Q: What does PET-OMat-S (machine-learned potential) give for monoclinic ZnSn₂PbSe₄ in P2/m?
A: The average volume per atom is 26 Å³ per atom.

Task: estimate the r²SCAN+rVV10 result for a neutral vacancy on the calcium sublattice (VCa) in tetragonal InNi₄Ca₂Sb₃ in P4̄m2 (relative to the pure elements, supercell of 30 atoms).
Answer: formation energy 3.5 eV

Q: What does DFT-HSE06 give for a neutral vacancy on the molybdenum sublattice (VMo) in hexagonal MoW₃C₄ in P6̄m2 (32 atoms per supercell)?
A: The electronic DOS in a window of about ±0.4 eV centered on the Fermi energy is 0.150 states/eV per atom.

Task: estimate the r²SCAN+rVV10 result for MgPt2In in I4/mmm.
Answer: average volume per atom 16 Å³ per atom

Task: estimate the DFT (LDA) result for a neutral vacancy on the nitrogen sublattice (VN) (next to 2 In, 2 Sc and 2 Y) in monoclinic In₃Sc₄YN₈ in C2/m (32 atoms per supercell).
Answer: computed energy gap between occupied and unoccupied states 0.000 eV

Q: What does DFT-HSE06 give for monoclinic Li₃PS₃O in Cm (remark: doubtful: it includes the strain energy of another functional's geometry)?
A: The enthalpy of mixing ΔH_mix from the I4̄2m end members Li₃PO₄ and Li₃PS₄ is 40.60 meV/atom.

Task: estimate the HSEsol result for the (010) face of monoclinic Cs₅H₄Br in C2/m (film thickness 9.1 Å).
Answer: electron affinity (EA) 0.7 eV

Task: estimate the MS-PBEl result for a neutral vacancy on the sulfur sublattice (VS) (site 1 of 3) in trigonal W₃NbS₃Se₅ in P3m1 (relative to the pure elements, supercell of 36 atoms) (remark: doubtful: it includes the strain energy of another functional's geometry).
Answer: formation energy 3.3 eV